First-principles data

At the PBEsol, with HSE06's band energies level, CsCl-type CsH [Pm-3m] (carriers: holes) shows a hole mobility along the highest-mobility axis (full matrix elements) of 110 cm²/(V s), a weighted hole mobility μ(m*_DOS/m_e)^(3/2) of 41 cm²/(V s), a momentum relaxation time τ_m for holes of 34 fs, a relative contribution of acoustic phonons to the hole resistivity of 5 % and a hole density-of-states effective mass (HSE06 bands) of 0.52 mₑ.
At the PBEsol, with HSE06's band energies level, inverse perovskite strontium lithium hydride [Pm-3m, cubic] (carriers: holes) shows a hole mobility along the highest-mobility axis (full matrix elements) of 450 cm²/(V s), a weighted hole mobility μ(m*_DOS/m_e)^(3/2) of 290 cm²/(V s), a momentum relaxation time τ_m for holes of 91 fs, a magnitude of the thermoelectric power α for hole doping of 10¹⁸ cm⁻³ within that model of 410 uV/K, a relative contribution of acoustic phonons to the hole resistivity of 15 % and a hole density-of-states effective mass (HSE06 bands) of 0.75 mₑ.
According to PBEsol, with HSE06's band energies, NaBiSe2 [R-3m, rhombohedral] (carriers: holes) has a hole mobility along the highest-mobility axis (full matrix elements) of 11 cm²/(V s), an in-plane hole mobility (ab plane of a tetragonal, trigonal or hexagonal crystal) of 11 cm²/(V s), a c-axis hole mobility (tetragonal, trigonal or hexagonal crystal) of 6 cm²/(V s), a μ_W for holes of 120 cm²/(V s), a momentum relaxation time τ_m for holes of 6 fs and a magnitude of the thermoelectric power α for hole doping of 10¹⁸ cm⁻³ within that model of 670 uV/K.
According to PBEsol, with HSE06's band energies, wurtzite beryllium oxide (carriers: holes) has a hole mobility along the highest-mobility axis (full matrix elements) of 160 cm²/(V s), an in-plane hole mobility (ab plane of a tetragonal, trigonal or hexagonal crystal) of 57 cm²/(V s), a c-axis hole mobility (tetragonal, trigonal or hexagonal crystal) of 160 cm²/(V s), a weighted hole mobility μ(m*_DOS/m_e)^(3/2) of 270 cm²/(V s), a momentum relaxation time τ_m for holes of 90 fs and a relative contribution of acoustic modes to the resistivity of holes, to the nearest 5% of 20 %.
At the PBEsol, with HSE06's band energies level, BeICl [Cmmm, orthorhombic] (carriers: holes) shows a hole mobility along the highest-mobility axis (full matrix elements) of 28 cm²/(V s), a weighted hole mobility μ(m*_DOS/m_e)^(3/2) of 53 cm²/(V s), a momentum relaxation time τ_m for holes of 13 fs, a magnitude of the thermoelectric power α for hole doping of 10¹⁸ cm⁻³ within that model of 530 uV/K, a relative contribution of acoustic modes to the resistivity of holes, to the nearest 5% of 15 % and a hole density-of-states effective mass (HSE06 bands) of 2.23 mₑ.
At the PBEsol, with HSE06's band energies level, antifluorite lithium telluride (carriers: holes) shows a hole mobility along the highest-mobility axis (full matrix elements) of 48 cm²/(V s), a weighted hole mobility μ(m*_DOS/m_e)^(3/2) of 56 cm²/(V s), a momentum relaxation time τ_m for holes of 19 fs, a magnitude of the thermoelectric power α for hole doping of 10¹⁸ cm⁻³ within that model of 450 uV/K, a relative contribution of acoustic modes to the resistivity of holes, to the nearest 5% of 5 % and a hole density-of-states effective mass (HSE06 bands) of 1.10 mₑ.
According to PBEsol, with HSE06's band energies, ZnBe2S3 [Imm2, orthorhombic] (carriers: holes) has a hole mobility along the highest-mobility axis (full matrix elements) of 99 cm²/(V s), a weighted hole mobility μ(m*_DOS/m_e)^(3/2) of 74 cm²/(V s), a momentum relaxation time τ_m for holes of 29 fs, a relative contribution of acoustic modes to the resistivity of holes, to the nearest 5% of 10 % and a hole density-of-states effective mass (HSE06 bands) of 1.05 mₑ.
At the PBEsol, with HSE06's band energies level, CuBSeS [Cc] (carriers: holes) shows a hole mobility along the highest-mobility axis (full matrix elements) of 1300 cm²/(V s), a weighted hole mobility μ(m*_DOS/m_e)^(3/2) of 330 cm²/(V s), a momentum relaxation time τ_m for holes of 170 fs, a magnitude of the thermoelectric power α for hole doping of 10¹⁸ cm⁻³ within that model of 380 uV/K, a relative contribution of acoustic modes to the resistivity of holes, to the nearest 5% of 5 % and a hole density-of-states effective mass (HSE06 bands) of 0.61 mₑ.